{"compound": "adsorbate-free Al (111) facet", "system": "surface Al atom (bonded to 6 Al, and to Cl of the adsorbate; 0.3 Å above the adsorbate-free surface's top heavy atom) beside the adsorbed product of the step SiH2Cl* → SiH2* + Cl* (earlier: SiH2Cl2 dissociates at its bond to Cl), coverage 0.91 × 10¹⁴ cm⁻²", "method": "RPBE ΔSCF on r2SCAN+rVV10 geometries", "remark": "its lab check passed, but had no case like this; the product may have lower forms", "Al 2p3/2 core-level binding energy relative to E_F (calibrated against one experimental peak) [eV]": 73.00, "E_B(Al 2p3/2) − E_B(substrate Al 2p3/2) [eV]": 0.36}